Sc2RhO5 (space group C2/c) | DFT (r2SCAN) | volume per atom: 11.6 Å³/atom